First-principles data

compound  symmetry  case  theory  result
ScCuSO  R3m  -  HSE  computed energy band gap 2.22 eV
Fe-Co-Ni compound Fe3Co2Ni7  C2  +1% isotropic strain within the (001) plane  GGA-PBEsol  length of lattice vector a 8.592 angstrom; lattice parameter b 4.995 angstrom; cell length c 6.003 angstrom; D_calc 8.976 g/cc; average nearest-neighbor distance 2.451 angstrom; shortest bond length from Ni to its first coordination sphere 2.453 angstrom
LaPt12B6  R-3m  -  HSE  D(E) averaged from about 0.4 eV below to about 0.4 eV above EF 0.260 states/eV per atom
Mn-Rh-Au compound MnRh4Au  P-1  -  r²SCAN  D(E) averaged from about 0.4 eV below to about 0.4 eV above EF 1.222 states/eV per atom; spin polarisation in the vicinity of the Fermi level 0.10 %; largest atomic spin magnetic moment 3.933 μ_B